Computed values

Compound & Symmetry & Case & Method & Remark & Result \\
\hline
CSe$_2$ & P4$_2$/mnm & at 4 GPa & LDA & doubtful & directionally averaged hole effective mass (harmonic mean) 0.501 mₑ \\
YGe$_2$TaO$_8$ & I$\bar{4}$m2 & +4.5% uniaxial strain along [001] & HSE03 & - & calculated energy band gap 4.60 eV \\
MnAgCu$_2$ & R$\bar{3}$m & - & PBEsol & - & atomic volume 13.3 A^3/atom \\
Mg$_3$Hg$_3$Se$_2$Te$_4$ & P3m1 & - & MACE-MPA-0 (machine-learned potential) & - & wavenumber of the lowest-lying optical phonon at the Brillouin zone centre (negative if imaginary) 17.71 cm-1 \\